Calculated properties

| Formula | Space group | System | Functional | Remark | Result | observed |
|---|---|---|---|---|---|---|
| Na2MnCl5 | Cmcm | - | r2SCAN+U+rVV10 | - | energy separation to the next valence band of the same spin 0.00 eV | - |
| Pt4FeCa2Ge3 | #115 | - | r2SCAN | - | electronic density of states N(EF) with SO coupling 0.59 per eV per atom | - |
| Co2Sc2Ge2C | #12 | - | HSE06 | - | calculated VBM–CBM gap 0.0 eV | - |
| Hf4Bi2AsP | P-3m1 | - | r2SCAN | - | volume 22 Å³/atom | - |
| SnAl2Pt9 | #123 | - | r2SCAN | - | electron occupation of the 5d subshell per platinum atom 9.0; centroid of the occupied Pt 5d PDOS (EF = 0) -3.53 eV; electron occupation of the 3p subshell per aluminum atom 2.1; centroid of the occupied Al 3p PDOS (EF = 0) -5.03 eV; electron occupation of the 5s subshell per tin atom 1.5; centroid of the occupied Sn 5s PDOS (EF = 0) -7.84 eV | - |
| MnPd8Zn2 | C2/m | - | r2SCAN | - | ρλ product along the least favorable axis 25.3 ×10⁻¹⁶ Ω m² | - |
| SnU3Rb3Se8 | #166 | 119Sn Mössbauer spectrum | r2SCAN+rVV10 | - | Sn isomer shift relative to CaSnO3 or SnO2 3.88 mm/s; electric quadrupole splitting at the tin nucleus 0.16 mm/s; tin electric field gradient (Vzz) -1.90 ×10²¹ V/m²; Sn quadrupolar asymmetry parameter ηQ 0.00 | - |
| ZrSi | #62 | - | r2SCAN | - | shear elastic modulus 97.0 GPa; Young's modulus 239 GPa; Poisson's ratio 0.23; crystallographic density Dx 5.62 g/cm3; inverse volume compressibility 149 GPa; AU 0.33 | ZrSi (B27, Pnma): density = 5.69 g/cm³ (calculated from X-ray cell) |
| Ga2Ca3Cl8 | #12 | - | r2SCAN+rVV10 | - | mean Bader charge on calcium atoms 1.59 e; mean Bader charge on gallium atoms 0.78 e; mean Bader charge on chlorine atoms -0.79 e | - |
| Y6Te2S | #12 | - | r2SCAN+rVV10 | - | ħω_p 2.36 eV; root-mean-square Fermi velocity 2.73 ×10⁵ m/s; figure of merit ρ0λ 25.3 ×10⁻¹⁶ Ω m²; ωp,min 1.55 eV; max. plasma freq. 3.08 eV; product of resistivity and electron mean free path along the most favourable axis 15.1 ×10⁻¹⁶ Ω m² | - |
| Gd2Ge2O7 | P41212 | - | r2SCAN | - | magnitude of the Ge quadrupole coupling constant 37.9 MHz; max. NQR freq. (Ge) 6.14 MHz | - |
| ordered SrCuAs0.5P0.5 | #187 | - | r2SCAN | - | CIELAB lightness L* 74; CIELAB a* -3; CIELAB yellow-blue coordinate b* 1; chroma (C*ab) 3 | - |
| Zn4Ag4Sr3 | #71 | - | r2SCAN | - | Zn–Zn nearest-neighbor distance 2.57 angstrom; minimum silver–zinc bond distance d_min 2.62 angstrom; minimum strontium–zinc bond distance d_min 3.39 angstrom | - |
| Al8IrZr2 | #123 | - | r2SCAN | metallic, and in good metals electrons carry most of the heat | bulk/shear modulus ratio 1.57; longitudinal acoustic velocity 6.50 km s⁻¹; transverse acoustic velocity 3.82 km s⁻¹; average speed of sound 4.23 km s⁻¹; Debye temperature θD 489 K; minimum lattice thermal conductivity 1.2 W/(m K) | - |
| Cs2SrSnCl6 | Fm-3m | - | HSE06 | - | calculated min. direct gap 4.39 eV; calculated Eg^SOC 4.30 eV; calculated lowest direct energy gap with spin–orbit effects 4.30 eV | - |
| AuAgBa4 | #123 | - | r2SCAN | - | net spin moment 0.0 μB per atom | - |